DFT results

Within DD-r2SCANH, HgPbF$_{6}$ (space group R-3) is found to have a calculated E$_{g}$ of 4.93 eV.